DFT results

| Crystal | Method | Remark | Result |
|---|---|---|---|
| elementary step CHCHCHC* + * → CHCHC* + CH* on Pt(111) | rev-vdW-DF2 | - | C–C distance at the transition state (breaking bond) 2.03 Å; rigid-slab imaginary frequency at the first-order saddle point, given as a positive number 424 cm^-1; q$_{ads}$(TS), net Bader charge -0.34 e; ZPE correction to the forward barrier -0.09 eV |
| elementary step CH$_{3}$C(O)$_{2}$CHC(CH$_{3}$)O* + * → CH$_{3}$C(CH)O* + CH$_{3}$C(O)O* on Ir(211) | rev-vdW-DF2 | - | C–C distance at the transition state (breaking bond) 2.03 Å; rigid-slab imaginary frequency at the first-order saddle point, given as a positive number 431 cm^-1; q$_{ads}$(TS), net Bader charge -0.98 e; ZPE correction to the forward barrier -0.03 eV |
| elementary step CHCHCHCHC* + * → CHCHCHC* + CH* on Ru(0001) | rev-vdW-DF2 | - | C–C distance at the transition state (breaking bond) 2.01 Å; rigid-slab imaginary frequency at the first-order saddle point, given as a positive number 386 cm^-1; q$_{ads}$(TS), net Bader charge -1.03 e; ZPE correction to the forward barrier -0.07 eV |
| reaction C2* → 2 C* on Si-terminated C49-TiSi2(021) (axes a < c < b) | rev-vdW-DF2 | - | C–C distance at the transition state (breaking bond) 1.94 Å; rigid-slab imaginary frequency at the first-order saddle point, given as a positive number 336 cm^-1; q$_{ads}$(TS), net Bader charge -3.62 e; ZPE correction to the forward barrier -0.06 eV |
| elementary step CH$_{2}$C(O)CHC(CH$_{2}$)O* + * → CH$_{2}$C(CH)O* + CH$_{2}$CO* on Ni(111) | rev-vdW-DF2 | - | C–C distance at the transition state (breaking bond) 2.05 Å; rigid-slab imaginary frequency at the first-order saddle point, given as a positive number 311 cm^-1; q$_{ads}$(TS), net Bader charge -1.28 e; ZPE correction to the forward barrier -0.12 eV |
| carbon-depositing step CHC* → CH* + C* on aluminum-terminated Al$_{3}$Ti(110) | rev-vdW-DF2 | the saddle has no imaginary mode on a rigid slab | C–C distance at the transition state (breaking bond) 2.23 Å; q$_{ads}$(TS), net Bader charge -3.52 e; ZPE correction to the forward barrier -0.04 eV |
| the reaction CHC* → CH* + C* on Al-terminated Al3Ta(110) | rev-vdW-DF2 | the saddle has no imaginary mode on a rigid slab | C–C distance at the transition state (breaking bond) 2.27 Å; q$_{ads}$(TS), net Bader charge -3.46 e; ZPE correction to the forward barrier -0.05 eV |
| CH$_{2}$C(O)CHC(C)O(a) → CH$_{2}$C(O)CHCO(a) + C(a) on the cobalt (0001) surface | rev-vdW-DF2 | - | C–C distance at the transition state (breaking bond) 2.03 Å; rigid-slab imaginary frequency at the first-order saddle point, given as a positive number 355 cm^-1; q$_{ads}$(TS), net Bader charge -1.62 e; ZPE correction to the forward barrier -0.07 eV |
| rearrangement of the cyclic adsorbate CCCH$_{2}$CCHCHCHCH to adsorbed CH$_{2}$CCHCHCHCHCC on the silicon-terminated (011) facet of PtSi in the b < a < c setting | rev-vdW-DF2 | - | C–C distance at the transition state (breaking bond) 2.19 Å; rigid-slab imaginary frequency at the first-order saddle point, given as a positive number 316 cm^-1; q$_{ads}$(TS), net Bader charge -1.34 e; ZPE correction to the forward barrier -0.05 eV |
| elementary step CHC(O)CHC* + * → CCHCO* + CH* on Mo(110) | rev-vdW-DF2 | - | C–C distance at the transition state (breaking bond) 2.04 Å; rigid-slab imaginary frequency at the first-order saddle point, given as a positive number 296 cm^-1; q$_{ads}$(TS), net Bader charge -2.35 e; ZPE correction to the forward barrier -0.07 eV |
| carbon-depositing step CCN* → CN* + C* on silicon-terminated TaSi$_{2}$(10$\bar{1}$2) | rev-vdW-DF2 | the surface itself rearranges | C–C distance at the transition state (breaking bond) 1.96 Å; rigid-slab imaginary frequency at the first-order saddle point, given as a positive number 334 cm^-1; q$_{ads}$(TS), net Bader charge -2.76 e; ZPE correction to the forward barrier -0.07 eV |
| CCC(a) → C2(a) + C(a) on the rhodium (111) surface | rev-vdW-DF2 | the barrier may be too low, as DFT didn't follow the whole path | C–C distance at the transition state (breaking bond) 2.02 Å; rigid-slab imaginary frequency at the first-order saddle point, given as a positive number 208 cm^-1; q$_{ads}$(TS), net Bader charge -0.92 e; ZPE correction to the forward barrier -0.06 eV |